Calculations on HfPdTi in P4/nmm (at the lattice parameters of HfTiCu) with PBEsol yield a lowest optical phonon at the zone centre (negative if imaginary) of 81.88 cm⁻¹.
Calculations on S2Se3TeZn6 in P3m1 with PBEsol (remark: doubtful: the gap is so narrow that the bands may be inverted) yield a hole mass (harmonic mean over directions) of 0.274 m_e.
Calculations on Lu3ScS4F4 in I4mm with r2SCAN yield an electron effective mass of 0.45 m_e.
Calculations on Fe3Rh2 in I4/mmm with r2SCAN yield a density of states within about 0.2 eV of the Fermi level of 0.654 states/eV per atom, a spin polarisation near the Fermi level of -67.45 % and a largest spin moment on one atom of 3.432 μB.
Calculations on ordered ZnSe0.4Te0.6 in I-4m2 with PBEsol yield an elastic constant C13 of 44.44 GPa, an elastic constant C33 of 75.13 GPa, an elastic constant C44 of 34.10 GPa, a Poisson's ratio (Hill average) of 0.300, a longitudinal speed of sound in a polycrystal of 3.990 km/s and a transverse speed of sound in a polycrystal of 2.131 km/s.
Calculations on Mg3Zn2Se5 in I-4m2 (+2% uniaxial strain along [110]) with r2SCAN yield a static dielectric constant of 7.8.
With r2SCAN, we obtain for O6ScY3 in R-3 ([11-20] axis strained uniaxially by +1%) a static dielectric constant of 13.3.
With SevenNet-l3i5 (machine-learned potential), we obtain for BaCuLaS3 in Cmcm a shear modulus (Hill average) of 14.67 GPa, a Young's modulus (Hill average) of 40.02 GPa, a Poisson's ratio (Hill average) of 0.364, a longitudinal speed of sound in a polycrystal of 3.806 km/s, a transverse speed of sound in a polycrystal of 1.761 km/s and an elastic Debye temperature of 200.6 K.
Calculations on Ni4W in I4/m with PBEsol yield an elastic constant C33 of 348.9 GPa, an elastic constant C44 of 156.8 GPa, a highest zone-centre vibration of the computed cell of 285.5 cm⁻¹, a Poisson's ratio (Hill average) of 0.321, a longitudinal speed of sound in a polycrystal of 5.746 km/s and a transverse speed of sound in a polycrystal of 2.948 km/s.
With PBEsol, we obtain for N2NbTi in Pmm2 (remark: without LO-TO splitting) a highest zone-center phonon of 581 cm-1.
With r2SCANh, we obtain for AlCu2OSe3Tl in P1 a theoretical band gap of 0.46 eV.
Calculations on BaS3 in P-421m (+0.5% biaxial strain in the (001) plane) with PBEsol yield an energy relative to the unstrained cell of 0.272 meV/atom and a mean in-plane stress, positive in tension of 0.415 GPa.